[r2SCAN+rVV10] adsorbed H2S on bare amorphous InGaZnO4, coverage 0.86 per nm², intact (remark: not checked against measurements; one small patch, and a learned potential made the glass; at best metastable, as a reacted form is lower in r2SCAN+rVV10): adsorption energy (negative if bound) = -0.91 eV